First-principles data

formula, symmetry, case, functional, electron affinity [eV]
Ba₂HgSbBi, "Cmc2₁, #36", "(100) slab, thickness t = 4.9 Å", SG4, 1.58
CuSnSbSe3, P21/m, "(110) surface, 10.7 Å film", HSE06, 3.84
TlNbOBr4, C2, "sheet, 2 layers", r²SCAN+rVV10, 5.48
Pb2CdSe3, P-3m1, "(10-10) surface, 7.3 Å film", HSE12, 3.67